formula & space group & functional & crystallographic density D$_x$ [g/cm³] & average nearest-neighbor distance [Å] & lattice constant a [Å] & b-axis lattice constant [Å] & c-axis lattice parameter [Å] & average nearest-neighbor distance at the 4-coordinate In site [Å] \\
\hline
In2Al3As4Sb & Imm2 & r²SCAN & 4.642 & 2.531 & 4.190 & 4.208 & 29.70 & 2.666 \\